DFT results

Task: estimate the transition-state theory on HSE06-D3(BJ)//r2SCAN+rVV10 result for tetraisopropoxohafnium adsorbed on amorphous SiO2 surface with an OH density of 4.1 nm⁻² (in-plane cell area 1.45 nm²) (remark: not checked against measurements; one patch of a glass that a learned potential made; the slab has a lower form).
Answer: Ea(molecular desorption, 250 °C) in the Arrhenius rate law 1.66 eV, log10[k_des,mol (s⁻¹)] at 150 °C 1.5, log10[k_des,mol (s⁻¹)] at 250 °C 5.3, log10[k_des,mol (s⁻¹)] at 350 °C 7.8 and log10[k_des,mol (s⁻¹)] at 450 °C 9.6